First-principles data

Sc2Ga2YN5 (space group I-4m2); DFT-PBEsol; heat of formation: -1.15 eV/atom
Ba2LiOsO6 (space group Fm-3m); DFT (LDA) (remark: doubtful); DOS near EF (about ±0.4 eV): 0.372 states/eV per atom
YNi5 (space group P6/mmm); DFT-PBE; a: 4.887 Å; cell parameter along the c axis: 3.961 Å; vs experiment: a = 4.893, c = 3.975 Å (hexagonal)
ordered PdSi0.5Ge0.5 (space group Pmc2_1), substitutional carbon on the silicon site (C_Si), substitution level 1/8; DFT-PBEsol; ΔE_sub: 4.32 eV